DFT results

formula & symmetry & case & theory & remark & result \\
\hline
ordered AlP$_{0.25}$As$_{0.75}$ & Amm2 & - & GGA-PBEsol & - & formation energy per atom -0.47 eV atom⁻¹ \\
ordered In$_{0.6}$Al$_{0.4}$P$_{0.8}$Sb$_{0.2}$ & Imm2 & +0.8% [100] uniaxial strain & GGA-PBEsol & - & lowest ω$_{opt}$(Γ) (< 0 if imaginary) 41.13 1/cm \\
PdGa intermetallic & Pnma & - & GGA-PBEsol & - & lowest ω$_{opt}$(Γ) (< 0 if imaginary) 71.03 1/cm \\
HfCoGe$_{2}$ (hafnium cobalt germanide) & P4/nmm & +4.5% (110) biaxial strain, out-of-plane dimension fixed & HSE06 & - & strain energy per atom 62.13 meV/atom; direction-averaged in-plane stress σ$_{ip}$ (positive for tension) 12.76 GPa \\
TaIrCuAl intermetallic & F$\bar{4}$3m & - & r²SCAN & without LO-TO splitting & highest optical phonon frequency at Γ 285 1/cm \\
CrWMo$_{2}$Pt$_{8}$ intermetallic & I4/mmm & - & LDA & - & density of states within about 0.4 eV of the Fermi energy 0.793 states/eV per atom; spin polarisation near the Fermi level 2.69 %; maximum site-projected spin moment 0.808 μB \\
Ga4GeBi2Se & I-42m & - & MGGAC & - & theoretical lowest direct band-gap energy E$_{dir}$ 0.224 eV \\
Sc$_{2}$S (scandium sulfide) & P4/nmm & -0.75% equibiaxial strain in (100) & r²SCAN & - & lowest ω$_{opt}$(Γ) (< 0 if imaginary) 117.8 1/cm \\
ZrPtGe & P63mc & - & LDA+SOC & doubtful: it includes the strain energy of another functional's geometry & energy relative to the F$\bar{4}$3m phase 36.16 meV/atom \\
CoPd$_{2}$Ni intermetallic & P4/mmm & - & SevenNet-l3i5 (machine-learned potential) & - & cell volume per atom 13.4 Å³/atom \\
SrPbSe$_{2}$ (strontium lead selenide) & P4/mmm & - & PET-OMat-S (machine-learned potential) & - & C$_{44}$ 16.30 GPa; Poisson's ratio (Hill) 0.251; longitudinal wave velocity of the polycrystalline aggregate 3.509 km/s; polycrystalline transverse sound velocity 2.023 km/s; elastic-constant Debye temperature T$_{D}$ 213.7 K \\
CaAl$_{2}$TiO$_{6}$ (calcium aluminum titanium oxide) & R3 & - & GW (G0W0@HSE06) & - & theoretical lowest direct band-gap energy E$_{dir}$ 5.978 eV \\
Ti$_{3}$Si$_{4}$C$_{7}$ & R3m & -1% equibiaxial strain in (10$\bar{1}$0) & GGA-PBEsol & - & strain energy per atom 3.017 meV/atom; direction-averaged in-plane stress σ$_{ip}$ (positive for tension) -4.294 GPa \\
Mo$_{3}$N (molybdenum nitride) & P6$_{3}$22 & - & r2SCAN+SOC & - & formation energy per atom -0.21 eV atom⁻¹ \\
GeTe2 & P21/c & - & rVV10 & - & lowest ω$_{opt}$(Γ) (< 0 if imaginary) 25.33 1/cm \\
Ga$_{2}$Se$_{2}$Te & I4$_{1}$md & +1.5% equibiaxial strain in (100) & HSE06 & - & theoretical energy gap 2.52 eV \\